Calculated properties

low-density a-InGaZnO₄ (ρ = 5.24 g/cm³), In atom (bonded to 5 O; 2.72 Å from the defect) at an O vacancy holding one H (charge -1; as H on metal; the missing O was bonded to 1 In, 1 Ga and 1 Zn; nearest metals In at 1.5 Å, Ga at 1.7 Å, Zn at 1.9 Å, Zn at 3.4 Å and Zn at 3.4 Å)
functional: LAK on r2SCAN geometries
remark: such values missed their lab check, which had only other elements; a learned potential made the glass; metals trap two of the electrons, and in HSE06 such forms are almost never as stable as charge +1
C_Q(¹¹⁵In): -220 MHz

CHICO* dissociation to CICO* + H* at the (0001) surface of ruthenium
functional: harmonic transition-state theory on r2SCAN+rVV10//rev-vdW-DF2
remark: the same calculation in rev-vdW-DF2 missed its lab check on barriers; probably too high; only an estimate, as no saddle converged; further bonds break past the saddle
log10(k1/s⁻¹), forward step, T = 200 °C: -23.6
log10(k1/s⁻¹), forward step, T = 300 °C: -16.9
log10(k1/s⁻¹), forward step, T = 400 °C: -12.1
log10 of the reaction probability per gas-surface collision at 300 °C: -3.3

gas-phase dissociative electron attachment e⁻ + Ta(NtBu)(NH2)3 → Ta(NtBu)(NH2)2 + NH2⁻
functional: PBE0-D3(BJ)//ωB97X-D3(BJ)
remark: not checked against measurements
0 K thermochemical threshold energy: 3.80 eV

non-crystalline In-Ga oxide of metal composition In:Ga = 1:1, Ga atom (bonded to 5 O; 2.52 Å from the defect) at interstitial H (charge +1; as a hydroxyl; nearest metals Ga at 2.4 Å, Ga at 2.5 Å, In at 2.5 Å, In at 2.6 Å and Ga at 3.1 Å)
functional: LAK on r2SCAN geometries
remark: such values missed their lab check; a learned potential made the glass
gallium-71 quadrupolar coupling C_Q: 20.7 MHz

aq. Br₂ oxidation of InCl₂(H₂O)-SbH₂ (In-Sb bond, InSb cluster model), one-step oxidation, [etchant] = 1 M, 3 extra explicit H2O
functional: ωB97M-V/C-PCM//B3LYP-D4
remark: this method missed its lab check; rough, as its top isn't a saddle; B3LYP-D4 and ωB97M-V disagree, so the saddle may be misplaced; the metal has fewer neighbors than in many solids, so may react far more easily than its film; the metal may hold too few waters; ωB97M-V's barriers on metals are below measured ones
ΔG‡ at 25 °C (maximum rise in G from the reactants or any prior minimum): 55.2 kJ mol⁻¹
log10 of the per-bond transition state theory rate in s⁻¹ at 25 °C in 1 M etchant: 3.1

cubic boron nitride, Na in an interstitial position (Naᵢ), q = +1
functional: PBEsol
onsite force constant Φii of the sodium atom along any direction: 44.0 eV/Å²

bare a-Al₂O₃, surface O atom (bonded to 2 Al; 3.7 Å below the adsorbate-free surface's top heavy atom) beside reacted HF (split into F (on Al) and H (on O)), at a coverage of 0.90/nm²
functional: r2SCAN+rVV10
remark: one small patch, and a learned potential made the glass; other products may be lower
d_min(O–Al): 1.69 angstrom
maximum bond distance r_max(O–Al): 1.70 angstrom

gaseous SiHBr2I, name: dibromoiodosilane
functional: ωB97M-V//ωB97X-D3(BJ)
energy of the relaxed cation relative to the cation at the neutral geometry: -0.39 eV

one Ca atom on suspended single-layer 1H-TaS₂ containing one Ta vacancy
functional: r2SCAN+rVV10 on rev-vdW-DF2 geometries
remark: not checked against measurements; a trap on the path costs more to leave; leaving the opening costs more; noisy, as this method makes the sheet falsely magnetic
through-plane migration barrier across the sheet from the landing site: 0.48 eV

a-TiO₂ (4.1 OH/nm²), bis(ethylcyclopentadienyl)ruthenium adsorbed on a full inhibitor layer of ethanol (bound by EtOH + OH* → C2H5O* + H2O; 4.1 per nm²), in-plane cell area 1.46 nm²
functional: r2SCAN+rVV10
remark: one patch of a glass that a learned potential made
shortest distance from the molecule's Ru to an inhibitor's H: 3.12 angstrom
precursor Ru height above the top non-hydrogen atom of the undisturbed layer: 1.0 angstrom
total Bader charge of the adsorbed molecule: 0.02 e

the reaction Si3H8* → SiH3SiH2* + SiH3* on Si-terminated Mo5Si3(110)
functional: harmonic transition-state theory on rev-vdW-DF2
remark: this method missed its lab check on barriers; it probably has a faster way to split; only an estimate, as no saddle converged; a reactant or product has no intact minimum
base-10 logarithm of the per-site reverse rate constant in s⁻¹ at 300 °C and unit coverages: -4.0

aqueous [Cu(C₂H₂N₃)₂]⁻ ion, linear, singlet, ligand bound by 2 ring N; ligand, in any protonation state: 1,2,4-triazole
functional: ωB97M-V/SMD//B3LYP-D4 with no outer waters
q_IAO(Cu): 0.65 e
mean intrinsic atomic orbital charge per 1,2,4-triazole ligand: -0.83 e

Ir_2 cluster on Si(100)-(2×1) with Cl on both dimer atoms, one apiece, lowest-energy structure found, surface reactions included
functional: PBEsol
remark: the same calculation in r2SCAN+rVV10 missed its lab check; may include a change of the surface itself; an atom lies within the surface; it reacts with the surface, and a lower structure may well be missing
formation energy per metal atom (reference: bulk metal): 1.30 eV
cluster binding energy per atom with respect to atoms in vacuum (> 0 if bound): 7.08 eV

AlMe3 adsorbed on bare wurtzite ZnO(10-10), coverage 0.75 per nm², intact
functional: RPA@PBEsol//r2SCAN+rVV10
remark: not checked against measurements; counts from the monomer, though the vapour can be largely dimers; at best metastable, as a reacted form is lower in r2SCAN+rVV10
adsorbate binding energy Eb (more negative = stronger binding): -2.16 eV

interstitial Au in a-Si:H with 10 at.% H, charge state q = 0, lowest-energy site per supercell, averaged over supercells
functional: HSE06 on r2SCAN geometries
remark: not checked against measurements; a learned potential made the glass; charge or spin leaves the guest in some cells; the glass settled further in some cells
E_sol (ref. free Au atom): -2.94 eV

thermal ALD of NbSi₂ on Si-terminated NbSi₂(10-12) using Nb(CH₃O)₅ and then SiH₃Cl, doses: 10 Pa for 2 s then 100 Pa for 10 s, with 5 s purges
functional: a mean-field microkinetic model on rev-vdW-DF2 (worse than guessing on published processes)
remark: this model missed its lab check; growth from the precursor alone may be false; the model has no sink for the precursor's carbon, so any that stays limits growth; some by-products' volatility is assumed; saturation is unsure, as dense layers rebuild the surface; unlimited, CVD-like growth from an endless supply of gas, with solid C favoured; not yet steady
net number of Nb atoms deposited per unit area per cycle at 400 °C: 0.24 atoms/nm²
net number of Si atoms deposited per unit area per cycle at 400 °C: 0.49 atoms/nm²

gas-phase dissociative ionization e⁻ + Mn(MeCp)(CO) → Mn(MeCp) + CO⁺ + 2 e⁻
functional: ωB97M-V//ωB97X-D3(BJ)
remark: not checked against measurements
0 K thermochemical threshold energy: 14.89 eV

a-HfO₂ (6.7 OH/nm²), reaction HfCl4 → HfCl3* + Cl* at a full inhibitor layer of trimethoxy(propyl)silane (bound by Si(nPr)(OMe)3 + H* → SiC5H13O2* + CH4O; 2.5 per nm²), in-plane cell area 1.19 nm²
functional: HSE06-D3(BJ)//r2SCAN+rVV10
remark: not checked against measurements; from a constrained structure, not a true saddle; one patch of a glass that a learned potential made; the top may be a constrained point on the way into the layer
apparent activation energy relative to the separated reactants: -0.54 eV
transition-state energy difference between the inhibited and uninhibited surfaces (inhibited − uninhibited, each at its best site): 1.82 eV

wz-AlN with a cation-site Y concentration of 33.3%, (0001) growth plane, -1% biaxial strain, disorder represented by a single quasi-random Al₃₂Y₁₆N₄₈ supercell
functional: LDA
remark: the same calculation in r2SCAN+rVV10 missed its lab check
εxx^∞ (x ⊥ c): 5.63
out-of-plane optical dielectric constant (parallel to c): 5.71

gas-phase dissociation RuCp2⁺ → RuCp⁺ + Cp
functional: ωB97M-V//ωB97X-D3(BJ)
remark: not checked against measurements
dissociation energy (T = 0 K): 4.45 eV

rocksalt magnesium monoxide, P atom occupying an O lattice site (P(O)), charge +1, spin 1, about D3d symmetry, nucleus: Mg with 5 O at 1.93 to 2.15 Å and 1 P at 2.35 Å, 2.35 Å from the atom with the most spin, mean of 6 alike
functional: PBEsol on HSE06 geometries
remark: the isotropic part lacks core polarization
isotropic part of the ²⁵Mg hyperfine tensor: -1.79 MHz
²⁵Mg axial hyperfine parameter b (A∥ = a + 2b): -0.67 MHz

dissociative electron attachment to gas-phase BCl₃(OH₂) giving BCl₂(OH₂)⁻ (a weakly bound complex of fragments) + Cl
functional: r2SCAN-D4//ωB97X-D3(BJ)
remark: not checked against measurements
0 K thermochemical threshold energy: 3.44 eV

R3m InGaZnO₄ with 11.1% of the In atoms replaced by Al (1.4×10²¹ cm⁻³), crystal with separate Ga and Zn layers, neutral dopants in a periodic supercell, undoped r2SCAN lattice parameters, without SOC
functional: LAK on r2SCAN geometries
remark: not checked against measurements
impurity scattering potential for electrons (rms matrix element times cell volume) at q = 0.73 Å⁻¹ and 1.51 eV from the conduction band edge: 50 eV Å³

amorphous In-Ga-Zn-O (In:Ga:Zn = 4:2:3), Ga atom (neighbours O at 1.90, 1.91, 1.92, 1.95 and 2.12 Å; nearest metal In at 3.16 Å; 4.94 Å from the defect) at an O vacancy (charge +1; the missing O was bonded to 1 In, 1 Ga and 1 Zn; nearest metals Ga at 1.7 Å, Zn at 1.9 Å, In at 2.1 Å, In at 3.2 Å and Ga at 3.3 Å)
functional: LAK on r2SCAN geometries
remark: not checked against measurements; a learned potential made the glass; the isotropic part lacks core polarization; this form is never the stable one in HSE06
⁶⁹Ga isotropic HFC constant: 42.4 MHz
⁶⁹Ga hyperfine tensor eigenvalue closest to zero: 40.6 MHz
intermediate-magnitude principal value of the ⁶⁹Ga hyperfine tensor: 41.0 MHz
⁶⁹Ga hyperfine principal value (largest in magnitude): 45.8 MHz